First-principles data

Calculations on the fourth intermediate in the aqueous cleavage of the Ge-O bond of Ge(OH)F2-OSiH3 (a cluster model of SiGe's oxide) by water (3 further explicit waters, in pure water, associative path; at this point: adduct) with B3LYP-D4/C-PCM yield a length of the Ge–O bond to the leaving group of 2.079 Å.
Calculations on the intermediate in the aqueous cleavage of the Ge-O bond of Ge(GeH3)2(OH)-OGeH3 (a cluster model of germanium's native oxide) by F⁻ (3 further explicit waters, etchant at 1 mol/L, associative path; at this point: adduct) with B3LYP-D4/C-PCM yield a length of the Ge–O bond to the leaving group of 1.889 Å, a length of the new Ge-F bond of 2.228 Å and an entering group–reaction centre–leaving group bond angle of 172 °.
Calculations on the second transition state in the aqueous cleavage of the Ge-O bond of Ge(OH)3-OSiH3 (a cluster model of SiGe's oxide) by HF (2 further explicit waters, etchant at 1 mol/L, associative path; at this point: H transfer) with B3LYP-D4/C-PCM yield a length of the Ge–O bond to the leaving group of 1.944 Å and a magnitude of the imaginary vibrational frequency of 510 1/cm.
With B3LYP-D4/C-PCM, we obtain for the fourth transition structure for aqueous-phase cleavage of Ge-O in Ge(OH)-OGeOH by F⁻ ion, as a cluster model of GeO (3 further explicit waters, etchant at 1 mol/L, associative path; at this point: Ge-F forms and Ge-O breaks) a length of the Ge–O bond to the leaving group of 2.245 Å, a magnitude of the imaginary vibrational frequency of 62 1/cm, a forming Ge–F bond distance of 2.824 Å and an entering group–reaction centre–leaving group angle of 167 °.